Calculated properties

Within HSE06, the (10-12) surface of GeAsTe3 in P-31m (ending in Te over Te, GeAs, Te and Te, from the bulk band edges) is found to have a valence band maximum below the vacuum level of 4.93 eV. Within HSE06, the (100) facet of arsenopyrite iron sulfarsenide (outermost layer S, subsurface Fe, from the bulk band edges) is found to have a valence band maximum below the vacuum level of 6.15 eV. The (11-1) facet of BaAuSbTe3 in P2_1/m (outermost layer 2 Te, subsurface Au, from the bulk band edges) was studied in HSE06, where its valence band maximum below the vacuum level equals 4.86 eV. The (114) facet of AgAl3As2Se2 in P-4m2 (outermost layer AgAl3As2Se2, subsurface AgAl3As2Se2, from the bulk band edges) was studied in HSE06, where its valence band maximum below the vacuum level equals 5.77 eV. The (100) facet of ScNbIr2Sb2 in Pmn2_1 (outermost layer ScNbIr2Sb2, subsurface ScNbIr2Sb2, from the bulk band edges) was studied in r²SCAN, where its valence band maximum below the vacuum level equals 4.17 eV. The (11-20) facet of HgCdSeS in R3m (outermost layer HgCdSeS, subsurface HgCdSeS, from the bulk band edges) was studied in HSE06, where its valence band maximum below the vacuum level equals 5.84 eV. Within HSE06, the (100) facet of AgNbO(SeO3)2 in Cmcm (outermost layer Se, subsurface O, from the bulk band edges) is found to have a valence band maximum below the vacuum level of 5.83 eV. The (10-2) surface of CsCN5 in P21/c (ending in half a plane of N over N, from the bulk band edges) was studied in HSE06, where its valence band maximum below the vacuum level equals 6.13 eV. Within r²SCAN, the (010) facet of Ge5Si11 in P1 (outermost layer Si, subsurface Ge, Si, Si and Ge, from the bulk band edges) is found to have a valence band maximum below the vacuum level of 4.61 eV. Within r2SCAN+U, the (100) facet of TiTaO4 in I4_1md (outermost layer O, subsurface TiTaO2, from the bulk band edges) is found to have a valence band maximum below the vacuum level of 5.38 eV. The (10-2) surface of Hf3ZrO8 in P-1 (ending in 4 O over 2 O, from the bulk band edges) was studied in HSE06, where its valence band maximum below the vacuum level equals 6.94 eV. Within r²SCAN, the (100) facet of Ba(NH3)(BH4)2 in Pnma (outermost layer 2 H (out of H2B), subsurface B (out of H2B) and H, from the bulk band edges) is found to have a valence band maximum below the vacuum level of 7.73 eV. Within HSE06, the (001) facet of Y2O2(O2) in C2/m (outermost layer O, subsurface Y, from the bulk band edges) is found to have a valence band maximum below the vacuum level of 6.59 eV. Within HSE06, the (010) facet of CaSn2F6 in P-1 (outermost layer F, subsurface SnF, from the bulk band edges) is found to have a valence band maximum below the vacuum level of 6.57 eV. Within r2SCAN+U+rVV10, the (0001) facet of CdI2-type cobalt dibromide (outermost layer Br, subsurface Co, from the bulk band edges) is found to have a valence band maximum below the vacuum level of 7.06 eV. The (0001) facet of lithium hexafluoroantimonate(V) in R-3 (outermost layer a half layer of Li, subsurface 3 F, from the bulk band edges) was studied in HSE06, where its valence band maximum below the vacuum level equals 11.09 eV. Within r²SCAN, the (11-20) surface of rhombohedral BaTiO3 in R3m (ending in half a plane of O over BaTiO, from the bulk band edges) is found to have a valence band maximum below the vacuum level of 6.22 eV. The (11-20) facet of CaSiTeO6 in P312 (outermost layer O, subsurface O and O, from the bulk band edges) was studied in r²SCAN, where its valence band maximum below the vacuum level equals 8.26 eV. The (110) surface of type-I clathrate Si in Pm-3n (ending in half a plane of Si over Si and 2 Si, from the bulk band edges) was studied in HSE06, where its valence band maximum below the vacuum level equals 5.86 eV. In experiments on Si (Fd-3m), the ionisation energy is 5.3 eV (single crystal, (110) face, clean reconstructed surface). Within r²SCAN, the (10-10) facet of 6H-perovskite Ba3InRu2O9 (outermost layer a half layer of Ba2In2, subsurface O, from the bulk band edges) is found to have a valence band maximum below the vacuum level of 4.06 eV. Within HSE06, the (011) facet of Si2NCl5 in P2_1/c (outermost layer Cl, subsurface Cl, Cl, Cl and Si2Cl, from the bulk band edges) is found to have a valence band maximum below the vacuum level of 8.45 eV. Within r²SCAN, the (11-20) facet of MgZnS2 in P3m1 (outermost layer MgZnS2, subsurface MgZnS2, from the bulk band edges) is found to have a valence band maximum below the vacuum level of 6.43 eV. The (11-1) facet of AgInSeS in Cc (outermost layer S, subsurface In, from the bulk band edges) was studied in r2SCAN+rVV10, where its valence band maximum below the vacuum level equals 5.90 eV. The (010) facet of Mg2PdO4 in Cmmm (outermost layer PdO2, subsurface O, from the bulk band edges) was studied in HSE06, where its valence band maximum below the vacuum level equals 8.04 eV.